Simulation summary

Q: What does DFT (r2SCAN) give for hexagonal CuRu2 (P-6m2, hexagonal)?
A: The frequency of the lowest Γ-point optical mode (negative values denote imaginary frequencies) is 59.58 cm^-1.

Q: What does GAM give for PbTe (P63/mmc) (-1.6% uniaxial strain along [11-20])?
A: The frequency of the lowest Γ-point optical mode (negative values denote imaginary frequencies) is -57.61 cm^-1.

Task: estimate the PET-OMAD-S+D3(BJ) (machine-learned potential) result for monoclinic AsBiSr2Zn (P21/m, monoclinic).
Answer: frequency of the lowest Γ-point optical mode (negative values denote imaginary frequencies) 33.22 cm^-1, average κL at 300 K 1.460 W m⁻¹ K⁻¹ and orientation-averaged phonon thermal conductivity at 300 K for isotopically pure material 1.464 W m⁻¹ K⁻¹

Q: What does DFT (PBEsol) give for LaZrNi2Ge2 (P-3m1)?
A: The frequency of the lowest Γ-point optical mode (negative values denote imaginary frequencies) is 52.89 cm^-1.

Q: What does hybrid DFT (HSE06) give for rhombohedral Al2MgO6Ti (R3, rhombohedral) (-3.6% uniaxial strain along [0001])?
A: The frequency of the lowest Γ-point optical mode (negative values denote imaginary frequencies) is 263.1 cm^-1.

Task: estimate the DFT (PBEsol) result for orthorhombic Al2As3Ga2Sb (Pmm2, orthorhombic).
Answer: frequency of the lowest Γ-point optical mode (negative values denote imaginary frequencies) 53.71 cm^-1

Task: estimate the hybrid DFT (HSE06) result for Li2NaZnF6 (I4/m).
Answer: frequency of the lowest Γ-point optical mode (negative values denote imaginary frequencies) -250.1 cm^-1

Task: estimate the DFT (PBEsol) result for KMg4SbBi2 (P4/mmm).
Answer: frequency of the lowest Γ-point optical mode (negative values denote imaginary frequencies) 41.63 cm^-1